crystal	space group	system	expt.	functional	remark	result
amorphous InGaZnO4 of low density (5.53 g/cm³)	-	O atom (neighbours Ga at 1.85 Å (which has 4 O), Zn at 1.89 Å (4 O), In at 2.10 Å (5 O)), defect-free, quenched sample 3	-	HSE06 ΔSCF on r²SCAN geometries	not checked against measurements; a learned potential made the glass	O 1s core-level binding energy shift relative to the O average in the defect-free film -0.20 eV
Σ27 (115)[1-10] symmetric tilt grain boundary in CsCl-type RhAl	-	-	-	DFT-PBEsol	not checked against measurements	grain boundary energy 1.426 J m-2
gaseous Mg(iPr-amd)	-	name: (N,N'-diisopropylacetamidinato)magnesium	-	PBE0-D3(BJ)//ωB97X-D3(BJ)	not checked against measurements	vertical IE 5.88 eV; IP_ad 5.73 eV; VEA 0.29 eV; adiabatic electron affinity (AEA) 0.45 eV; vertical detachment energy (VDE) of the anion 0.56 eV
LiRuIn2	Fm-3m	after r2SCAN structural relaxation	-	PBEsol + Boltzmann transport with a constant mean free path	the same calculation in r2SCAN missed its lab check; the mean Hall coefficient's sign depends on the scattering that is assumed	weak-field ordinary Hall coefficient at 295 K -0.564 ×10⁻¹⁰ m³/C
amorphous In-Zn oxide (In:Zn = 1:2)	-	Zn atom (bonded to 5 O; 3.86 Å from the defect) at an O vacancy holding one H (charge -1; as H on metal; the missing O was bonded to 1 In and 3 Zn; nearest metals In at 1.9 Å, Zn at 1.9 Å, Zn at 2.3 Å, Zn at 2.4 Å and Zn at 3.6 Å)	-	DFT-r2SCAN	not checked against measurements; a learned potential made the glass; it may ionize in a larger cell; metals trap two of the electrons, and in HSE06 such forms are almost never as stable as charge +1; without the cell's charged background, about 0.2 eV higher per unit of positive charge; with the core hole its sign may differ	ΔEB(Zn 1s, initial state) with respect to the pristine-film Zn average -0.48 eV; Zn 1s binding energy shift in the initial-state approximation, relative to the same atom without the defect 0.00 eV
amorphous In-Ga-Zn oxide (In:Ga:Zn = 4:1:1)	-	In atom (bonded to 4 O; 2.72 Å from the defect) at interstitial H (charge +1; as a hydroxyl; nearest metals In at 2.6 Å, In at 2.6 Å, In at 2.7 Å, In at 3.2 Å and In at 3.5 Å)	-	DFT-r2SCAN	such values missed their lab check, which had only other elements; a learned potential made the glass; the structure isn't a minimum in HSE06	¹¹⁵In quadrupole coupling C_Q (eQV_zz/h) 220 MHz; electric field gradient asymmetry parameter 0.70
hydrogenated amorphous silicon carbonitride (SiCN:H) with 39% H (modelled as Si36N22C28H54)	-	reaction Si-N + CH3OH → Si-OCH3 + H-N of one molecule with one Si-N bond, at one 1.77 Å bond picked for a low transition state, with the attacked Si bonded to 2 N and 2 C, and the leaving N to 1 H and 2 Si at angles of 116° and 118° to the bond, with the molecule beside it, before it reacts	-	r²SCAN+rVV10	the glass is a bond-switching model	net charge on the attacked Si by Bader partitioning 2.87 e; net Bader charge on the departing N -1.91 e; Bader charge of the molecule-derived O -1.19 e; QTAIM charge of the transferred H atom 0.62 e
gas-phase reaction GeH3(OMe) → GeH3 + OMe	-	-	-	PBE0-D3(BJ)	-	d(Ge-O) to the leaving ligand in the reactant 1.776 angstrom; summed Wiberg-Mayer bond order to the departing ligand 0.79; compliance-based force constant of the bond that breaks 381 N/m; Bader charge of the leaving ligand in the reactant -0.64 e; De (frozen fragment geometries) 364 kJ/mol
amorphous InZnO_x (In/Zn = 2/1)	-	O atom (bonded to 4 In; 2.78 Å from the defect) at an O vacancy holding one H (charge +1; as H on metal; the missing O was bonded to 3 In; nearest metals In at 2.0 Å, In at 2.1 Å, In at 2.8 Å, In at 3.3 Å and In at 3.7 Å)	-	HSE06 on r²SCAN geometries	such values missed their lab check; a learned potential made the glass	C_Q(¹⁷O) -1.58 MHz
monoclinic As2Se3	-	Mo interstitial defect, Δμi = 0 for all elements, relative to the elemental phases	-	DFT-HSE06	a lower state may be missing; a hybrid suits this metal reservoir poorly; not checked against measurements	formation energy with the Fermi level at midgap 1.30 eV; favoured charge state with the Fermi energy at the middle of the band gap 0.00 e; E_f(q = +3, EF = E_VBM) -1.07 eV; E_f(q = +2, EF = E_VBM) -0.41 eV; E_f(q = 0, EF = E_VBM) 1.30 eV; E_f(q = -1, EF = E_VBM) 2.70 eV
θ-Al2O3	C2/m	vacancy of Al, charge +1, spin 1, on the Al site with 4 O at a mean 1.77 Å, about C1 symmetry, nucleus: Al with 5 O at 1.79 to 1.95 Å, part of the defect, 3.49 Å from the atom with the most spin	-	DD-PBE0 on HSE06 geometries	the state is in doubt; the isotropic part lacks core polarization	isotropic ²⁷Al HFCC -1.16 MHz; ²⁷Al dipolar hyperfine coupling b (A∥ = a_iso + 2b) 0.55 MHz
gaseous VF⁺	-	cation of: vanadium monofluoride	-	ωB97M-V//ωB97X-D3(BJ)	-	spin degeneracy of the electronic ground state 4
4H-SiC	-	O–F complex (O(i)–F(C)), most stable geometry for each charge state	-	DFT-HSE06	not checked against measurements	relaxation volume (charge state +1, electron reservoir at the VBM) 9.5 Å3; relaxation volume at charge +1, Fermi level at the bottom of the conduction band 9.9 Å3; dE_f/dε_∥ ((001) biaxial strain, tension positive, charge state +1, EF = E_VBM) -267 meV/%; rate of change of the formation energy with uniaxial-stress tensile strain along [100], q = +1, Fermi energy at the valence band edge, lowest value over orientations -155 meV/%; upper limit over orientations of the formation energy vs. tensile strain slope, uniaxial stress along [100], charge +1, Fermi energy at the valence band edge -8 meV/%
the reaction Rh(cyclo[CH2CH2CHCHCH2CHCHCH])(Cp)* → Rh(Cp)* + cyclo[CH2CH2CHCHCH2CHCHCH]* on Rh(111)	-	-	-	harmonic transition-state theory on r²SCAN+rVV10//rev-vdW-DF2	the same calculation in rev-vdW-DF2 missed its lab check on barriers; a bond is so stretched that an adsorbate may be little more than its pieces; close to its periodic image, so may depend on the cell's size; DFT didn't follow the whole path; the saddle is mainly another motion than the bond's breaking; the slab's lower magnetic state isn't used	200 °C forward rate constant, log10(k/s⁻¹) 2.9; 300 °C forward rate constant, log10(k/s⁻¹) 4.5; 400 °C forward rate constant, log10(k/s⁻¹) 5.6
IrAl	Pm-3m	freestanding 1.05-nm-thick (100)-oriented thin film, 7-layer slab, Al-terminated on both sides	-	PBEsol on rescaled r²SCAN geometries	-	largest local magnetic moment on any atom 0.08 μ_B; minimum local magnetic moment (negative if antiparallel to the largest) 0.00 μ_B; summed site magnetic moments Σm_i per 7-atom cell 0.29 μ_B
Al(CH3CH(CH2)CH3)(acac)* → Al(CH3CH(CH2)CH3)* + acac* on Al/Co-terminated CoAl(110)	-	acac: acetylacetonate	-	harmonic transition-state theory on optB88-vdW//rev-vdW-DF2	the same calculation in rev-vdW-DF2 missed its lab check on barriers; the program warned about an electronic state; the saddle has no imaginary mode on a rigid slab; DFT didn't follow the whole path	200 °C forward rate constant, log10(k/s⁻¹) 3.9; 300 °C forward rate constant, log10(k/s⁻¹) 5.6; 400 °C forward rate constant, log10(k/s⁻¹) 6.8
amorphous SiO2 with 4.1 OH/nm²	-	reaction [C11H19O2]* + HfCl4 → Cl* + [C11H19O2]HfCl3 at a full inhibitor layer of 2,2,6,6-tetramethyl-3,5-heptanedione (enol) (bound by Hthd + OH* → C11H19O2* + H2O; 1.4 per nm²), 1.45 nm² surface unit cell	-	r²SCAN+rVV10	not checked against measurements; one patch of a glass that a learned potential made; the reference layer relaxed to a lower form; the slab has a lower form	ΔE_rxn (separated reactants → adsorbed products) -0.22 eV; reaction energy from the separated reactants to the separated products -0.04 eV
gaseous RuI2(CO)3⁻	-	doublet, anion of: tricarbonyldiiodoruthenium	-	ωB97X-D3(BJ)	-	widest C–Ru–I angle 165 deg; I-Ru-I bond angle 92 deg
the aqueous equilibrium [Zn(C3H3O4)(H2O)5]⁺ ⇌ [Zn(C3H2O4)(H2O)4] + H2O + H⁺	-	ligand, in any protonation state: malonate	-	ωB97M-V/SMD//B3LYP-D4 with 12 explicit outer waters	this method missed its lab check; the method's mean absolute error on like measurements is 1.6 log units	acid dissociation exponent at 25 °C 0.2; standard Gibbs free energy of reaction at 25 °C 1.0 kJ/mol
SiMe3Cl adsorbed on chlorinated monoclinic HfO2(-111), with 2.3 terminal Cl and 6.9 bridging Cl per nm²	-	non-dissociative adsorption, θ = 0.76 nm⁻²	-	RPA@PBEsol//r²SCAN+rVV10	not checked against measurements	binding energy to the surface (negative if bound) -0.33 eV
bare NiAl(110)	-	O atom (in OS; bonded to S, and to Al of the surface) of reacted SOCl2 (split into OS (on Al and Ni) and 2 × Cl (on Al and Ni)), coverage 1.08 per nm²	-	RPBE ΔSCF on r²SCAN+rVV10 geometries	its lab check passed, but had no case like this; other products may be lower	Fermi-referenced O 1s XPS binding energy calibrated to a single measured peak 529.97 eV
gas-phase reaction Al(iPr-amd)(C2H5)2 → Al(C2H5)2 + iPr-amd	-	iPr-amd: N,N'-diisopropylacetamidinate	-	PBE0-D3(BJ)	not checked against measurements	298 K enthalpy of reaction 496.0 kJ/mol; ΔS_reaction (T = 298 K, P = 1 bar) 218 J/(mol K)
EtCpH adsorbed on Ru(10-15)	-	EtCpH: 1-ethylcyclopentadiene	-	detailed balance with unit sticking on RPBE//rev-vdW-DF2	the same calculation in rev-vdW-DF2 missed its lab check on binding energies	log10 of the rate constant for desorption in s⁻¹ at 200 °C 4.5; log10 of the rate constant for desorption in s⁻¹ at 300 °C 6.9; log10 of the rate constant for desorption in s⁻¹ at 400 °C 8.6
beta-Ga2O3	C2/m	Be substitutional on Ga, Ga tetrahedral site, q = -1	-	DFT-PBEsol	-	on-site force constant of Be along the softest direction 7.4 eV/Å²; on-site force constant of Be along the intermediate principal axis 12.2 eV/Å²; maximum principal value of the onsite force-constant tensor Φii of the beryllium atom 15.4 eV/Å²
BN	F-43m	Be on B's site	BN (zinc blende, F-43m): defect level above the valence band = 0.3 eV (for Be, acceptor, activation energy, electrical measurements)	r²SCAN with HSE06 band edges + a polaron self-interaction correction	may be too deep; the host's gap may be too narrow; this method missed its lab check	(0/-) defect level above the top of the valence band 0.62 eV; (0/-) defect level below the bottom of the conduction band 5.17 eV
the reaction CHCHC* → C2H2* + C* on Si-terminated hexagonal MoSi2(10-11)	-	-	-	rev-vdW-DF2	the saddle has no imaginary mode on a rigid slab; the barrier may be too low, as DFT didn't follow the whole path	C···C distance in the TS, breaking bond 2.89 angstrom; net Bader charge of the adsorbate at the transition state -3.64 e; change in forward activation energy on including zero-point energy -0.10 eV
freestanding (001)-oriented rutile TiO2 (P42/mnm) film 9 cation layers thick	-	bare surfaces	-	one-shot HSE06 on r²SCAN+rVV10 orbitals and geometries	not checked against measurements; one-shot gaps come out too wide in this compound; the k-mesh can miss a band edge	electron affinity referenced to the mean vacuum level of the two surfaces 3.07 eV; calculated E_gap (counting any surface states) 3.73 eV
gas-phase reaction V(OEt)4 → V(OEt)3 + OEt	-	-	-	PBE0-D3(BJ)	-	d(V-O) to the leaving ligand in the reactant 1.786 angstrom; summed Wiberg-Mayer bond order to the departing ligand 0.90; compliance-based force constant of the bond that breaks 366 N/m; Bader charge of the leaving ligand in the reactant -0.55 e; De (frozen fragment geometries) 401 kJ/mol
gas-phase ion-pair formation e⁻ + Ti(SMe)4 → Ti(SMe)3⁺ + SMe⁻ + e⁻	-	-	-	B2GP-PLYP-D3(BJ)//ωB97X-D3(BJ)	not checked against measurements	0 K thermochemical limit for the reaction 8.22 eV
bare cubic TaN(100), distorted	-	F atom (in CF2; bonded to C; one of 2 alike) of reacted CF4 (split into CF2 (on Ta) and 2 × F (on Ta)), coverage 0.65 per nm²	-	r²SCAN ΔSCF on r²SCAN+rVV10 geometries	not checked against measurements; the thin slab distorts; the surface is metastable, as it has a lower form; the slab is probably too thin, so it may be 0.4 eV off; other products may be lower	ΔBE(F 1s) vs. F bonded to C in CF4(g) (adsorbate-free surface work function Φ added) -5.38 eV; initial-state contribution to the fluorine 1s chemical shift from fluorine bonded to carbon in CF4 vapour, corrected by adding the adsorbate-free substrate's work function -1.26 eV; final-state component ΔE_final of the F 1s shift from F bonded to C in CF4 gas, after addition of the work function of the surface without adsorbate -4.12 eV
gas-phase dissociation Zn(NHMe)⁺ → Zn⁺ + NHMe	-	-	-	ωB97M-V//ωB97X-D3(BJ)	not checked against measurements; a ground state's spin is unsure; the ion is at best metastable	dissociation energy (T = 0 K) 2.32 eV
HfPtAl	P-62c	after r2SCAN structural relaxation	-	PBEsol + Boltzmann transport with a constant mean free path	the same calculation in r2SCAN missed its lab check; so anisotropic that a polycrystal's value can lie far from the mean	295 K ordinary Hall coeff. (low field, B along a, − for electrons, + for holes) 2.49 ×10⁻¹⁰ m³/C; ordinary weak-field Hall coefficient at 295 K with the field along the c axis (negative for electron-like carriers) 21.7 ×10⁻¹⁰ m³/C; ordinary Hall effect (OHE) coefficient averaged over orientations at 295 K (weak field, negative for electrons) 8.89 ×10⁻¹⁰ m³/C